Calculated properties

Calculations on silver in place of an molybdenum atom in amorphous Mo2C (mean over sites) with RPBE on r²SCAN geometries (remark: not checked against measurements; a learned potential made the glass; only 2 sites gave a value; sites were chosen for an easy hop of the host's atom) yield a migration energy for exchange with a neighbouring Mo vacancy of 0.13 eV and a relative activation energy for vacancy hopping vs Mo (barrier difference less binding) of -1.00 eV.

Calculations on H_i-F_O in zirconium silicate (I4_1/amd) (charge +1, spin 1/2, about C1 symmetry, nucleus: Si with 4 O at 1.60 to 1.73 Å, 3.11 Å from the atom with the most spin) with HSE06 (remark: this charge is never the stable one; the isotropic part lacks core polarization) yield an isotropic part of the ²⁹Si hyperfine tensor of -1.52 MHz and a ²⁹Si anisotropic hyperfine parameter b (with A∥ = a + 2b) of -0.34 MHz.

Calculations on an O atom (in C2H5O; bonded to C, and to 2 Hf of the surface) of reacted Si(OEt)4 (split into C6H15O3Si (on Hf and O) and C2H5O (on Hf)) on clean (001) face of HfO2 in the monoclinic phase (coverage 0.95 per nm²) with PBEsol ΔSCF on r²SCAN+rVV10 geometries (remark: not checked against measurements; the surface is metastable, as it has a lower form; other products may be lower) yield an O 1s CLS (ref. O bonded to C and Si in Si(OEt)4 gas) of -0.47 eV.

Calculations on Te on Si's site next to Te on Si's site in diamond cubic Si (Fd-3m) (in its lowest form at each charge) with r²SCAN yield a V_rel (q = 0) of 23.1 Å3, a strain derivative of the formation energy in charge state 0 under tensile biaxial strain in the (001) plane of -177 meV/%, a strain derivative of the defect formation energy for uniaxial stress along [110] (tensile strain positive), charge state 0, minimum over defect orientations of -84 meV/% and a strain derivative of the defect formation energy for uniaxial stress along [110] (tensile strain positive), charge state 0, maximum over defect orientations of -81 meV/%.

Calculations on Ti_Si-Sc_Si in 4H-silicon carbide (4H polytype, charge 0, spin 1/2, on the quasi-cubic site of Si and the quasi-cubic site of Si, about C1 symmetry, nucleus: Sc with 4 C at 2.08 to 2.17 Å, part of the defect, 2.17 Å from the atom with the most spin) with r²SCAN on HSE06 geometries (remark: transition-metal guests' couplings missed their lab check) yield a Fermi contact hyperfine coupling of ⁴⁵Sc of 63.7 MHz and a (A_∥ − a_iso)/2 for the ⁴⁵Sc nucleus of 29.7 MHz.

Calculations on Al on Ge's site in rutile GeO2 (P42/mnm) (net spin 1 μB at charge 0 and 0 μB at charge -1) with HISS (remark: such barriers missed their lab check, and real ones can be far lower) yield an electron capture barrier E_b (classical, CCD, initial charge state q = 0) of 1.15 eV.

Calculations on the gas-phase dissociative ionization e⁻ + Cu(nacnac)(CNMe) → Cu(nacnac) + CNMe⁺ + 2 e⁻ (CNMe: methyl isocyanide, nacnac: N,N'-dimethyl-2,4-pentanediiminato) with PBE0-D3(BJ)//ωB97X-D3(BJ) (remark: not checked against measurements) yield a thermochemical threshold E_th(0 K) of 12.73 eV.

With r²SCAN, we obtain for an O atom (bonded to 2 Ga and 2 Zn; 3.13 Å from the defect) at an O vacancy holding two H (charge +2; as one H on metal and a hydroxyl; the missing O was bonded to 1 Ga and 3 Zn; nearest metals Zn at 1.8 Å, Zn at 1.9 Å, Ga at 2.2 Å, Zn at 2.9 Å and Ga at 3.3 Å) in amorphous In-Ga-Zn oxide (In:Ga:Zn = 1:3:2) (remark: not checked against measurements; a learned potential made the glass; without the cell's charged background, about 0.2 eV higher per unit of positive charge; with the core hole its sign may differ) an initial-state O 1s core-level binding energy shift relative to the O average in the defect-free film of 0.96 eV and a ΔE_B(O 1s, initial state) with respect to the same site in the defect-free cell of -0.02 eV.

Calculations on zirconium (P6_3/mmc) (in shear on (10-10) along [-12-10], other stresses relaxed) with r²SCAN (remark: this method missed its lab check) yield a theoretical strength in shear τ_th (first local maximum of the Cauchy stress) of 3.04 GPa and a normalized ideal shear strength τ_max/G of 0.068.

With rev-vdW-DF2, we obtain for the band of the symmetric C-H stretch of CH3 bonded to N (4 modes per cell) at the reacting site after the step O-SiMe3* + SiH(NMe2)3 → O-SiH(NMe2)2* + SiMe3(NMe2) (earlier: SiMe3(NMe2) binds at O-H and loses NMe2 as HNMe2) on α-cristobalite SiO2(101) with a single-silanol density of 4.9 nm⁻² (1.6 nm² cell) (remark: the product may have lower forms) a d_avg of the bonds involved in the stretching mode of 1.107 Å.

Calculations on vacancy-assisted silicon migration in vanadium nitride (P-6m2) (on V's site, paired with a vacancy of V) with optB86b-vdW on r²SCAN geometries (remark: not checked against measurements; a structure wasn't relaxed in its final electronic state; activation energies built on it missed their lab check) yield a barrier to migration parallel to the (001) plane of 2.83 eV, an upper bound on the migration barrier for three-dimensional diffusion of 3.29 eV and a highest saddle-point energy for solute jumps, relative to the most stable solute–vacancy pair of 0.85 eV.

With DD-RSH-CAM, we obtain for K_Al in Ga3AlP4 (P-43m) (an ordered alloy) a zero-phonon transition energy for hole capture by the q = -2 defect of 1.31 eV, a relaxation energy for hole capture in charge state -2 of 0.17 eV, a mean phonon energy of the q → q + 1 hole-capture transition with q = -2 of 30 meV, a S (Huang–Rhys, lower bound) for h⁺ capture at q = -2 of 5.8, a classical activation barrier to radiationless hole capture at a centre of charge -2 of 1.88 eV and an emission peak energy for radiative hole capture in charge state -2 of 1.14 eV.

Calculations on an In atom (bonded to 6 O; 3.63 Å from the defect) at an O vacancy holding one H (charge +1; as H on metal; the missing O was bonded to 2 In and 1 Zn; nearest metals Zn at 1.8 Å, In at 2.1 Å, In at 2.6 Å, In at 3.7 Å and Zn at 3.8 Å) in amorphous indium zinc oxide with an atomic In:Zn ratio of 2:1 with LAK on r²SCAN geometries (remark: such values missed their lab check, which had only other elements; a learned potential made the glass; includes a lasting rearrangement of the glass) yield a ¹¹⁵In nuclear quadrupole coupling constant (C_Q) of -215 MHz.

Calculations on t-phase Hf0.5Zr0.5O2 (P42/nmc) doped with 6.25% Al (cation-site basis) and 3.12% F (anion-site basis) (stress-free, one quasi-random Hf15Zr15Al2O62F2 cell) with r²SCAN+rVV10 yield an average QTAIM atomic charge of Al of 2.60 e, an average QTAIM atomic charge of Hf of 2.74 e, an average QTAIM atomic charge of Zr of 2.69 e, an average QTAIM atomic charge of O of -1.37 e and an average QTAIM atomic charge of F of -0.84 e.

With ωB97X-D3(BJ), we obtain for the transition state of the gas-phase ligand exchange SiH(CH3)2(N(CH3)2) + BH3 → SiH2(CH3)(N(CH3)2) + BH2CH3 (singlet path) an unsigned imaginary frequency ν_i of 275 cm^-1, a length of the additional Si-B bond between the two reactants of 2.46 Å, a Mayer bond order (MBO) of the additional Si–B bond linking the reactants of 0.20 and a sum of Hirshfeld charges on the atoms of the first reactant of 0.22 e.

Calculations on vacancy-assisted titanium migration in purple plague (Fm-3m) (on Al's site, paired with a vacancy of Al) with RPBE on r²SCAN geometries (remark: not checked against measurements; activation energies built on it missed their lab check) yield a migration energy for three-dimensional diffusion of 0.93 eV and a highest saddle-point energy for solute jumps, relative to the most stable solute–vacancy pair of 0.86 eV.

Calculations on a surface O atom (bonded to 2 Zn, and to Ga of the adsorbate; 0.2 Å above the adsorbate-free surface's top heavy atom) beside the adsorbed product of the step O-H* + GaCl3 → O-GaCl2* + HCl on hydroxylated w-ZnO(0001) with a bridging OH coverage of 5.6 nm⁻² (coverage 0.92 per nm²) with PBEsol ΔSCF on r²SCAN+rVV10 geometries (remark: its lab check passed, but had no case like this; the slab has an unscreened polarization field; the slab's own field lowers the top's lines by roughly 0.2 eV against the substrate's; the product may have lower forms) yield an E_B(O 1s) (adsorbate-free surface E_vac = 0, calibrated to one experimental line) of 533.00 eV and an E_B(O 1s) − E_B(substrate O 1s) of -0.52 eV.

With PW6B95-D3(BJ)//ωB97X-D3(BJ), we obtain for the gas-phase ligand exchange Ir(hfac)(CO)2 + SiH3N(CH3)2 → Ir(N(CH3)2)(CO)2 + SiH3OC(CF3)(CHC(CF3)(O)) (hfac: hexafluoroacetylacetonate) (remark: not checked against measurements) an enthalpy of reaction at 298 K of 117.8 kJ/mol.

Calculations on a Ga atom (bonded to 4 O; to 5 O without the defect; 3.34 Å from the defect) at interstitial H (charge +1; as a hydroxyl; nearest metals Ga at 2.4 Å, Zn at 2.4 Å, Ga at 2.6 Å, Ga at 3.1 Å and Ga at 3.3 Å) in amorphous gallium zinc oxide with an atomic Ga:Zn ratio of 2:1 with LAK on r²SCAN geometries (remark: such values missed their lab check; a learned potential made the glass; the sign means little, as η is near 1) yield a ⁷¹Ga C_Q of -6.5 MHz.

Calculations on a-HfO2/a-Al2O3 interface with a nearby oxygen vacancy (0.1 Å into the amorphous Al2O3 from interface 1, at a site bonded to 1 Al + 2 Hf) with HSE06 (remark: one site in one model; a metastable level; the glass itself may hold the carrier; this method missed its lab check) yield an energy of the vertical 0 → -1 charge transition level measured from the valence band edge of amorphous HfO2 of 5.64 eV, an ionic relaxation energy in charge state -1 after a vertical transition from charge state 0 of 0.75 eV, an energy of the vertical -1 → 0 charge transition level measured from the valence band edge of amorphous HfO2 of 3.80 eV, an ionic relaxation energy in charge state 0 after a vertical transition from charge state -1 of 1.08 eV and a mass-weighted structural difference between the equilibrium geometries in charge states 0 and -1 of 4.2 amu^½ Å.

Calculations on the gas-phase dissociation Mg(OH)(acac) → Mg(acac) + OH (acac: acetylacetonato) with PBE0-D3(BJ)//ωB97X-D3(BJ) (remark: not checked against measurements) yield a bond dissociation energy (BDE) at 0 K of 4.66 eV.

With HSE06 at r²SCAN's lattice, we obtain for O_F-La_Ca in fluorite calcium fluoride (charge 0, C3v symmetry) an O–La bond length at the defect of 2.171 Å.

With r²SCAN+rVV10, we obtain for a loss peak (mostly the N-H stretch of weakly hydrogen-bonded NH bonded to two Si) in the infrared difference spectrum (after less before, reacting groups only, field normal to the surface, 20 cm-1 line width) of the step N-H* + HfBr4 → N-HfBr3* + HBr on β-Si3N4(0001) (NH2: 6.0 nm⁻², NH: 6.0 nm⁻²) (1.5 nm² cell) (remark: not checked against measurements; the product may have lower forms) a magnitude of the negative IR difference peak per cell, as the intensity of one line of equal height of 33 km/mol.

Calculations on an O atom (in CHO2; bonded to C, and to Ga of the surface; accepting an H bond from O) of reacted HCOOH (split into CHO2 (on Ga) and H (on O)) on hydroxylated β-Ga2O3(010), with 5.8 terminal OH and 5.8 bridging OH per nm² (coverage 0.73 per nm²) with r²SCAN on r²SCAN+rVV10 geometries (remark: other products may be lower) yield a Q_Bader of O (ground state) of -1.26 e, an O Bader charge (core-hole state, incl. hole charge) of -0.74 e and an increase in the adsorbate's Bader electron population with the core hole (an overestimate of the charge transfer) of 0.22.

Calculations on La_Mg in Mg3CdTe4 (P-43m) (an ordered alloy, with the pure elements as reservoirs) with HSE06 (remark: a hybrid suits this metal reservoir poorly; not checked against measurements) yield a formation energy (E_F = E_g/2) of -0.76 eV, a most stable charge state with the Fermi level at midgap of 1 e and a defect formation energy at the valence band maximum (q = +1) of -2.13 eV.

Calculations on gaseous InMe2(dmp) (name: (3-dimethylaminopropyl)dimethylindium (DADI)) with binary-encounter-Bethe (BEB) theory on G0W0 levels//ωB97X-D3(BJ) (remark: this method missed its lab check) yield a maximum total electron ionization cross section σ_max of 28.7 Å².

With optB88-vdW on rev-vdW-DF2 geometries, we obtain for an ordered monolayer of the thiol C6H5F9S (R-SH → RS* + H*, R = 1H,1H,2H,2H-perfluorohexyl, H* on a surface anion) on bare anatase TiO2(101) slab (remark: not checked against measurements; a small difference, which magnifies errors; at one density or more, protons moved, so the layer isn't quite the equation's product) a differential reaction energy per molecule from 2.07 to 2.58 molecules/nm² (negative = favorable) of -1.7 eV and a differential reaction energy per molecule from 2.58 to 3.45 molecules/nm² (negative = favorable) of -1.4 eV.

With r²SCAN+rVV10//rev-vdW-DF2, we obtain for NH3* → NH2* + H* on Ir(111) precovered with 2.9 PF3/nm² (1.03 nm² cell) (remark: the same calculation in rev-vdW-DF2 missed its lab check on clean surfaces' barriers; any barrier to entering the layer is left out) an E_a,app (from the gas-phase reactant) of -0.03 eV.

Calculations on Cu_Y in bixbyite yttrium oxide (on the Y site with 6 O neighbours at a mean 2.28 Å, net spin 1 μB at charge +1 and 2 μB at charge 0, in a metastable form at charge 0) with HSE06 yield a generalised configuration coordinate offset ΔQ between the +1 and 0 charge states of 2.29 amu^½ Å and a ΔR_max between charge states +1 and 0 of 0.27 Å.

Calculations on an ordered monolayer of the phosphonic acid C4H11O3P (R-PO(OH)2 → RPO3H* + ½ H2, R = butyl) on bare Pt(111) (5 molecules per nm², 1 per cell) with r²SCAN+rVV10 on rev-vdW-DF2 geometries (remark: not checked against measurements; includes a rearrangement of the surface) yield a reaction energy per molecule relative to the uncoated surface and gas-phase molecules (negative = favorable) of -1.31 eV.

With HSE06 on r²SCAN+rVV10 geometries, we obtain for oxygen-deficient ferroelectric o-phase Hf0.5Zr0.5O2 (Pca2_1), uncompensated, O-site vacancy fraction 1.56% ((001) film at 0% biaxial strain, one quasi-random Hf16Zr16O63 cell, uniform polarization reversal through the tetragonal structure) a calculated band gap (at the transition state) of 2.3 eV.

With LC-ωPBE-D3(BJ)/SMD//B3LYP-D4, we obtain for the aqueous-phase oxidation of the germanium–silicon bond in Ge(SiH3)3-SiH3 (a model cluster for SiGe) using H2O2 as the oxidant along with NH3 (3 further explicit waters, etchant at 1 mol/L, its parts already together, multistep oxidation) (remark: this method missed its lab check) a Gibbs free energy of the product complex relative to the separated reactants at 25 °C of -364.6 kJ/mol.